Crystal & Space group & System & Method & Strain energy E$_s$ [meV atom⁻¹] & Mean in-plane stress σ$_∥$ (positive = tensile) [GPa] \\
\hline
CaCO3 & Pnma & +0.8% biaxial strain in the (001) plane & PET-OMat-S (machine-learned potential) & 0.439 & 0.680 \\